Computed values

compound	system	method	remark	result
clean AlN(101̄0) slab	surface Al atom (bonded to 3 N, and to N of the adsorbate; level with the adsorbate-free surface's top heavy atom; one of 2 alike) beside adsorbed HfCp(NMe2)3 (with a ligand detached from its metal), coverage 0.59 per nm²	r²SCAN ΔSCF on r²SCAN+rVV10 geometries	its lab check passed, but had no case like this; partly dissociated, with a bond stretched by over 18%; at best metastable, as a reacted form is lower	core-level Al 2p3/2 binding-energy shift (relative to the substrate's own line) 0.53 eV; initial-state part of the Al 2p3/2 shift (relative to the substrate's own line) 0.50 eV; final-state (screening) part of the Al 2p3/2 shift (relative to the substrate's own line) 0.03 eV
surface-hydroxylated (0001) α-Al₂O₃ (areal density of bridging OH = 15.3 nm⁻²)	Al atom (bonded to 3 C, and to O of the surface) of intact adsorbed Al2Me6, coverage 0.73 per nm²	PBEsol ΔSCF on r²SCAN+rVV10 geometries	not checked against measurements; partly dissociated, with a bond stretched by over 18%	core-level Al 2p3/2 binding-energy shift (relative to Al bonded to 4 C in gaseous Al2Me6) -1.75 eV